Simulation summary

1. reaction NiCp2* → Ni(cyclo[CCHCHCHCH])(Cp)* + H* on Ni/Si-terminated NiSi(010) (axes b < a < c): rev-vdW-DF2 (remark: this method missed its lab check) activation barrier from the adsorbed reactant 0.87 eV, energy of the transition state relative to the gas-phase reactant -1.24 eV
2. reaction HCOOH* → HCO* + OH* on Ir(111) precovered with 1.9 (MeCp) per nm², 1.61 nm² surface supercell: optB88-vdW//rev-vdW-DF2 (remark: the same calculation in rev-vdW-DF2 missed its lab check on clean surfaces' barriers; any barrier to entering the layer is left out) energy of the transition state relative to the gas-phase reactant -0.37 eV
3. hydrogenated amorphous SiC with 42 atomic percent hydrogen (simulated as Si40C44H60), reaction Si-Si + H2S → Si-SH + H-Si of one molecule with one Si-Si bond, local environment of one typical 2.39 Å bond: 1 H, 2 C and 1 Si around the attacked Si, 2 C and 2 Si around the departing Si, with angles of 95°, 115° and 130° to the bond at the latter: r²SCAN+rVV10 (remark: barely checked against measurements; the glass is a bond-switching model; other bonds change too; probably about 0.2 eV too low, to judge by coupled cluster on molecules) transition-state energy (relative to the free gas and the empty glass) 2.94 eV, activation barrier (from the molecule's lowest state beside the bond) 2.61 eV
4. amorphous In-Ga-Zn-O (In:Ga:Zn = 3:2:1), O atom (bonded to 2 Ga and 1 Zn; 3.06 Å from the defect) at an O vacancy (charge +2; the missing O was bonded to 2 In, 1 Ga and 1 Zn; nearest metals In at 2.5 Å, Zn at 2.5 Å, In at 2.6 Å, Ga at 3.1 Å and Ga at 3.1 Å): LAK on r²SCAN geometries (remark: such values missed their lab check; a learned potential made the glass) quadrupole coupling C_Q of ¹⁷O 5.16 MHz
5. CH3OH* → CH3O* + H* on Ru(0001) with 1.9 chd per nm², 1.59 nm² cell, chd: 1,3-cyclohexadiene: rev-vdW-DF2 (remark: this method missed its lab check on clean surfaces' barriers; the clean surface's cell may differ in width) energy of the transition state less that on the clean surface, both relative to the gas -0.03 eV
6. InP [F-43m], ordered alloy formed by replacing 1 out of every 8 In atoms with Y, neutral In7YP8 supercell, space group F-43m, uniaxial tension along [111], all other stress components relaxed: r²SCAN volume change (at 15% tensile strain) 8.7 %, volume change (at 15.8% tensile strain) 9.4 %, volume change (at 16.2% tensile strain) 9.8 %, volume change (at 16.9% tensile strain) 10.3 %, volume change (at 17.5% tensile strain) 11.0 %
7. vacancy-compensated Na-substituted B1-Zn0.67Mg0.33O (dopant cation fraction 8.33%, 4.17% of O sites empty), relaxed lattice parameters and positions (zero stress), one Zn28Mg16Na4O46 SQS, no configurational averaging: HSE06 on r²SCAN+rVV10 geometries (remark: this method missed its lab check) computed band gap (counting any defect levels) 2.7 eV
8. Si0.5Ge0.5(100) with coadsorbed OH (on every dimer Si) and H (on every dimer Ge) in an alternating-side pattern along the row, etch step (*GeH)(*Si)2Si(OH) + HF(g) + HF(g) → (*GeH)(*Si)2SiF + HF(g) + H2O(g) (HF replacing OH, with a second HF as the proton's relay), reacting Si initially bonded to O (1.66 Å), Si (2.35 Å), Si (2.36 Å) and Ge (2.47 Å), breaking the 1.66 Å bond, cell area 1.22 nm²: r²SCAN+rVV10 (remark: one random arrangement of the alloy) Si-F distance at the transition state (a bond that the reaction forms) 2.16 Å, F-H distance at the transition state (a bond that the reaction forms) 1.12 Å, O-H distance at the transition state (a bond that the reaction forms) 1.04 Å, F-H distance at the transition state (a bond that the reaction breaks, shorter of two) 1.16 Å, F-H distance at the transition state (a bond that the reaction breaks, longer of two) 1.47 Å, Si-O distance at the transition state (a bond that the reaction breaks) 1.86 Å
9. theta-Al2O3, (Mg_Al + V_Al) complex, charge -1, spin 3/2, on the Al site with 4 O at a mean 1.77 Å and the Al site with 6 O at a mean 1.93 Å, about Cs symmetry, nucleus: Al with 6 O at 1.82 to 1.95 Å, 4.78 Å from the atom with the most spin, mean of 2 alike: PBEsol on HSE06 geometries (remark: the ground state is unsure) quadrupole coupling eQVzz/h of ²⁷Al 4.61 MHz, net spin on the atom (in its Voronoi cell) -0.003 electrons
10. β-Ga2O3 [C2/m], Cl on O's site next to Zn on Ga's site, charge 0, on the O site with 3 Ga at 1.84 to 1.94 Å and the Ga site with 4 O at 1.84 to 1.87 Å, atom: O with 2 Ga at 1.81 to 1.87 Å and 1 Zn at 1.86 Å, 1.9 Å from the defect: HSE06 ΔSCF on r²SCAN geometries (remark: such values missed their lab check) core-level O 1s binding-energy shift (relative to the same site in the perfect crystal) -0.58 eV, core-level O 1s binding-energy shift (relative to the mean over O's sites in the perfect crystal) -0.45 eV
11. HfO2/SiO2/strained-Si0.75Ge0.25(001) stack (Si in-plane lattice parameter), O atom (bonded to 1 Si at 1.63 Å and 1 Hf at 1.96 Å with an angle of 128°; 4.2 Å from the defect's centre; 2.0 Å into the amorphous SiO2 from the SiO2/HfO2 interface nearest the channel's upper face) at a Si dangling bond (backed by two Si and one Ge) with added Cl (charge 0; 0.5 Å into the amorphous SiO2 from the Si0.75Ge0.25/SiO2 interface at the channel's upper face) in a stack: PBEsol ΔSCF on HSE06 geometries (remark: atoms' shifts narrowly missed their lab check; one small model of the interface; the alloy is an ordered stand-in; without the defect, a final state kept from drawing electrons into an empty level; a final state kept from drawing electrons into an empty level) core-level O 1s binding-energy shift (relative to the same atom without the defect) -0.09 eV, initial-state part of the O 1s shift (relative to the same atom without the defect) -0.04 eV, final-state (screening) part of the O 1s shift (relative to the same atom without the defect) -0.05 eV
12. gas-phase protolysis Sc(Me-amd)Cp2 + HI → Sc(Me-amd)CpI + CpH, Me-amd: N,N'-dimethylacetamidinate: PW6B95-D3(BJ)//ωB97X-D3(BJ) (remark: the same calculation in ωB97M-V missed its lab check on activation energies) activation enthalpy at 298 K (from separated reactants, singlet path) 25.4 kJ/mol